DFT results

formula; space group; case; method; remark; result
CoB2SnO6; R-3; F substituting for O, 1 in 18; r2SCAN0; -; "computed gap between filled and empty levels 1.694 eV; net spin moment of the cell 8 μB; largest spin moment on one atom 2.766 μB"
InGa2Al2P5; Cm, monoclinic; neutral P vacancy defect (next to 1 Al, 2 Ga and 1 In), calculated in a cell of 30 atoms; DFT-HSE06; -; computed gap between filled and empty levels 0.000 eV
RaCdSbF; P4/nmm, tetragonal; -; DFT-PBEsol; -; computed gap between filled and empty levels 0.052 eV
low-pressure Mg3BN3; -; B-site Se, 25% Se doping; B3LYP; -; computed gap between filled and empty levels 0.000 eV
melilite-type K2CoV2O7; -; neutral interstitial Cu atom, calculated in a cell of 24 atoms; DSH; -; "computed gap between filled and empty levels 3.498 eV; net spin moment of the cell 7 μB; largest spin moment on one atom 2.705 μB"
In3GaAl3P7; Cm, monoclinic; neutral P vacancy defect (site 1 of 7), calculated in a cell of 42 atoms; r2SCANh; doubtful: the step to a band edge, which was taken from another method's bands, may not hold here; computed gap between filled and empty levels 0.000 eV
Ga2Al2P3Sb; C2, monoclinic; neutral Sb on the Al site, calculated in a cell of 32 atoms; WC; -; computed gap between filled and empty levels 0.073 eV
LuBiO4; C2/c, monoclinic; neutral Lu vacancy defect, calculated in a cell of 24 atoms; DFT-r2SCAN; -; computed gap between filled and empty levels 0.157 eV
InSiTe3; P-31m, trigonal; Si-site Bi, 25% Bi doping; M06-SX; doubtful: a hybrid seldom loses a moment, so this one has probably kept a false state from its start; "computed gap between filled and empty levels 0.000 eV; net spin moment of the cell 0.000 μB; largest spin moment on one atom 0.000 μB"
Na2NbVS4; P-6m2; Ti substituting for V, 1 in 4; DFT-r2SCAN; -; computed gap between filled and empty levels 0.000 eV
CsLiTlBi; R3m; neutral Bi interstitial, 32-atom cell; DFT-PBEsol; -; computed gap between filled and empty levels 0.000 eV
ordered Sn0.0625Ge0.1875Si0.75; P1, triclinic; neutral Si vacancy defect (site 2 of 12), calculated in a cell of 48 atoms; DFT-PBEsol; doubtful: the moment doesn't fit the electron count, so bands are partly filled on this k-mesh; computed gap between filled and empty levels 0.000 eV
In8N3P2As3; Pm, monoclinic; -; DFT-HSE06; -; computed gap between filled and empty levels 0.038 eV
beta-HgS; F-43m; Sb substituting for S, 1 in 16; DFT-HSE06; -; computed gap between filled and empty levels 0.000 eV
Si5C3; I-42m, tetragonal; Si-site Sb (4-fold site), 10% Sb doping; DFT-HSE06; -; computed gap between filled and empty levels 0.000 eV
CuCr4AlSe8; F-43m, cubic; Se-site I (next to 3 Cr and 1 Cu), 6.25% I doping; DFT-PBEsol; doubtful: the moment doesn't fit the electron count, so bands are partly filled on this k-mesh; computed gap between filled and empty levels 0.000 eV